Calculated properties

Formula  Case  Theory  Remark  Mean ICOHP of the intact back bonds to Al before the modification (surface Al bonded to 1 H of the added atoms) [eV]  Mean ICOHP of the intact back bonds to Al after the modification (surface Al bonded to 1 H of the added atoms) [eV]
H/Al(110) with 6.7 H atoms nm⁻² adsorbed on the originally clean surface  0.90 nm² cell  r²SCAN+rVV10  a rebuilt layer, which a real surface needn't reach; from a provisional projection  -2.07  -1.93